DFT results

(001) surface of anatase TiO2, initially clean, following adsorption of 10.9 HBr nm⁻², surface area of 1.28 nm² per cell by r2SCAN+rVV10 (remark: a lower structure may exist; a rebuilt layer, which a real surface needn't reach; from a provisional projection; the starting surface has a lower form) → Br-Ti ICOHP (avg.), added Br attached to 1 Ti -3.74 eV, ⟨ICOBI⟩(Br–Ti), added Br, CN_Ti = 1 0.86